Simulation summary

one N atom on free-standing monolayer h-BN with a four-atom hole (one N and its three neighbours) whose 6 rim atoms are replaced by O, TS geometry for crossing the membrane | r²SCAN+rVV10 (remark: changing places with one of the sheet's atoms may be far easier) | ΔE$_{def}$ of the membrane 0.02 eV | total spin moment M$_{s}$ 3 Bohr magnetons
V adatom on porous free-standing graphene lacking one six-atom ring, the 6 dangling-bond edge atoms each capped by one F, at the highest point of the minimum-energy path through the sheet | r²SCAN+rVV10 | energy penalty for distorting the sheet 2.46 eV
single W atom on suspended single-layer 1T-TiS$_{2}$ with one V_S in the top face, at the highest point of the minimum-energy path through the sheet | r²SCAN+rVV10 (remark: a lower path may be missing) | energy penalty for distorting the sheet 3.86 eV